DFT results

Ti3In (P4/mmm)
functional: HISS
remark: doubtful: the cell is unstable against strain in DFT
elastic modulus C44: 125.4 GPa
Poisson's ratio (Hill): 0.281
polycrystalline P-wave velocity: 5.964 km/s
speed of sound (shear waves, polycrystal): 3.293 km/s
Debye temperature from elastic constants: 418.0 K